Calculated properties

compound	symmetry	method	remark	energy of formation [eV per atom]
MgCr5TeSe7	R3m, rhombohedral	DFT (PBEsol)	-	-0.5
W2Mo2NbCrC6	Cm, monoclinic	HSE06 hybrid DFT	-	0.0
Pb4Sn2Te5Se	C2/m, monoclinic	OFR2	doubtful: it includes the strain energy of another functional's geometry	-0.4
In5Sn3	P4/mmm, tetragonal	AM05	doubtful: it includes the strain energy of another functional's geometry	0.0
Sr2Bi2O4BrCl	Pm, monoclinic	MACE-MPA-0 (machine-learned potential)	-	-2.1
BaCu2In	P63/mmc	DFT-LDA	doubtful: it includes the strain energy of another functional's geometry	-0.1
Y4ScAlO9	P2_1/c, monoclinic	DFT (PBEsol)	-	-3.5
CdZn2STe2	I-4m2, tetragonal	DFT (PBEsol)	-	-0.5
YZrAs	I4/mmm, tetragonal	HSE06 hybrid DFT	doubtful: it includes the strain energy of another functional's geometry	-1.1
LuGaB2O6	R-3, rhombohedral	SevenNet-l3i5 (machine-learned potential)	-	-2.6
K2Hg2AsSb	P3m1	DFT (PBEsol)	-	-0.3
PtSSe	Pm	rev-vdW-DF2	doubtful: it includes the strain energy of another functional's geometry	-0.4
Ba5Ga	P4/mmm, tetragonal	PET-MAD-S 1.6 (machine-learned potential)	-	-0.1
Au4Si	C222_1, orthorhombic	r2SCAN meta-GGA	-	0.0
SrBi2HfS5O	P1, triclinic	SCAN	doubtful: it includes the strain energy of another functional's geometry	-1.4
Sr2OTe	Cmcm, orthorhombic	SevenNet-0+D3(BJ) (machine-learned potential)	-	-2.3